We ran DFT-r2SCAN on NbTaV2C4 (C2/m) and found that its ⟨d_NN⟩ (Nb site, 6-fold coordination) is 2.206 Å.

We ran SevenNet-0+D3(BJ) (machine-learned potential) on Rb2SrCaAsP (Pm) (+3% uniaxial strain along [100]) and found that its elastic strain energy is 1.412 meV atom⁻¹ and its uniaxial stress σ (positive in tension) is 0.427 GPa.

When WMoS2Se2 (P-6m2) is calculated with DFT (LDA), the cell volume per atom is 18.1 Å³ per atom.

When MgHg3Se3Te (P3m1) (+1.5% biaxial strain in the (11-20) plane) is calculated with PET-MAD-S 1.6+D3(BJ) (machine-learned potential), the cell volume per atom is 30.2 Å³ per atom.